the reaction Mo(CH2CHCH2)Cp(CO)2(g) + 9 O2(g) → Mo(s) + 10 CO2(g) + 5 H2(g) was studied in RPBE//rev-vdW-DF2 (remark: this method missed its lab check, putting depositions too far uphill), where its electronic reaction energy equals -36.02 eV, its reaction free energy with each gas at 1 bar (200 °C) equals -39.18 eV, its reaction free energy with each gas at 1 bar (300 °C) equals -39.71 eV and its reaction free energy with each gas at 1 bar (400 °C) equals -40.25 eV.

the reaction Ru(MeCp)2(g) + 32/3 H2(g) → Ru(s) + 19/6 C2H4(g) + 17/3 CH4(g) was studied in rev-vdW-DF2 (remark: this method missed its lab check, putting depositions too far uphill), where its electronic reaction energy equals -5.42 eV, its reaction free energy with each gas at 1 bar (200 °C) equals -3.14 eV, its reaction free energy with each gas at 1 bar (300 °C) equals -2.98 eV and its reaction free energy with each gas at 1 bar (400 °C) equals -2.78 eV.

Within RPBE//rev-vdW-DF2, the reaction Rh(C2H4)2(acac)(g) → Rh(s) + 2 C2H4(g) + 3/2 C2H2(g) + 2 CO(g) + 2 H2(g) (acac: acetylacetonate) (remark: this method missed its lab check, putting depositions too far uphill) is found to have an electronic reaction energy of 5.82 eV, a reaction free energy with each gas at 1 bar (200 °C) of 0.39 eV, a reaction free energy with each gas at 1 bar (300 °C) of -0.57 eV and a reaction free energy with each gas at 1 bar (400 °C) of -1.53 eV.